Calculated properties

According to DFT (PBE), the (11-20) surface of CdHgTe2 (P3m1) (6.9 Å film) has an ionization potential (IP) of 5.23 eV.